First-principles data

Y2GaSn (Amm2); r²SCAN+rVV10; density 5.98 g/cm³; energy above competing phases 11 meV/atom; cohesive energy 4.65 eV/atom; states at Fermi level 0.64 per eV per atom
V2Ho5O12 (C2/m); r²SCAN+rVV10; density 7.90 g/cm³; energy above competing phases -6 meV/atom
Cu3Mg (P6_3/mmc); r2SCAN; density 6.47 g/cm³; energy above competing phases 32 meV/atom; cohesive energy 3.41 eV/atom; states at Fermi level 0.33 per eV per atom
Ti2Ni3Rh3 (Pmmm); r2SCAN; density 9.41 g/cm³; energy above competing phases 5 meV/atom; cohesive energy 5.54 eV/atom; states at Fermi level 0.46 per eV per atom
Fe2B2O5 (iron pyroborate) (P-1); r²SCAN+U; density 3.88 g/cm³; energy above competing phases 8 meV/atom
CaV2O10P2 (Fdd2); r²SCAN+U; density 3.63 g/cm³; energy above competing phases -18 meV/atom
Zn2Cd3Se4S (Imm2); r²SCAN+rVV10; density 5.38 g/cm³; energy above competing phases 26 meV/atom; cohesive energy 2.89 eV/atom
AlPdCa (Pbcm); r2SCAN; density 4.61 g/cm³; energy above competing phases -6 meV/atom; cohesive energy 4.01 eV/atom; states at Fermi level 0.38 per eV per atom
In3Ag4 (I4/mmm), nonmagnetic calculation; r2SCAN; density 9.19 g/cm³; cohesive energy 2.68 eV/atom; states at Fermi level 0.30 per eV per atom
manganese nickel nitride antiperovskite; r2SCAN; density 6.75 g/cm³; energy above competing phases 53 meV/atom; cohesive energy 4.19 eV/atom; states at Fermi level 0.56 per eV per atom
hcp copper (P6_3/mmc); r²SCAN+rVV10; density 9.34 g/cm³; cohesive energy 4.12 eV/atom; states at Fermi level 0.311 per eV per atom [experiment: Cu (Fm-3m): cohesive energy = 337.6 kJ/mol; Cu (fcc, Fm-3m): density = 8.9 g/cm³ (298 K)]
Pd2S3 (Pmmn); r²SCAN+rVV10; density 4.84 g/cm³; energy above competing phases 88 meV/atom; cohesive energy 3.91 eV/atom
monoclinic vanadium sesquioxide; r2SCAN; density 5.02 g/cm³; energy above competing phases -38 meV/atom; cohesive energy 6.23 eV/atom; states at Fermi level 0.44 per eV per atom [experiment: cohesive energy = 6.1761 eV per atom (monoclinic, 0 K); V2O3 (R-3c): density = 4.87 g/cm³ (293 K)]
Y2Ir2Ge (C2/c); r2SCAN; density 10.49 g/cm³; energy above competing phases 5 meV/atom; cohesive energy 6.22 eV/atom; states at Fermi level 0.66 per eV per atom
germanium-III; r2SCAN; density 5.77 g/cm³; energy above competing phases 177 meV/atom; cohesive energy 3.70 eV/atom [experiment: density = 5880 kg/m³ (γ, tP12, metastable, decompressed from high pressure); Ge (Fd-3m): cohesive energy = 372 kJ/mol (bulk heat of sublimation)]
HfCaN2 (R-3m); r2SCAN; density 7.88 g/cm³; energy above competing phases -183 meV/atom; cohesive energy 6.32 eV/atom
Ga24Co11Li (I4/mmm); r2SCAN; density 7.30 g/cm³; energy above competing phases 22 meV/atom; cohesive energy 3.57 eV/atom; states at Fermi level 0.47 per eV per atom
Ca3GeO (Pnma); r2SCAN; density 3.32 g/cm³; energy above competing phases -21 meV/atom; cohesive energy 4.34 eV/atom
CdAgZr (P6_3/mmc); r2SCAN; density 8.80 g/cm³; energy above competing phases -1 meV/atom; cohesive energy 3.33 eV/atom; states at Fermi level 0.46 per eV per atom
VTi5C6 (C2/m); LDA; density 5.30 g/cm³; energy above competing phases 4 meV/atom; states at Fermi level 0.25 per eV per atom
MnP-type PtGe (Pnma); PBEsol; density 13.75 g/cm³; energy above competing phases -43 meV/atom; states at Fermi level 0.25 per eV per atom
Nb2O2F3 (C2/c); r2SCAN; density 5.05 g/cm³; energy above competing phases -15 meV/atom; cohesive energy 6.06 eV/atom
In7Pt2Zr (I4/mmm); r2SCAN; density 9.69 g/cm³; energy above competing phases 18 meV/atom; cohesive energy 3.87 eV/atom; states at Fermi level 0.29 per eV per atom
Ir3Fe4 (C2/m); r2SCAN; density 14.35 g/cm³; energy above competing phases 118 meV/atom; cohesive energy 5.79 eV/atom; states at Fermi level 0.77 per eV per atom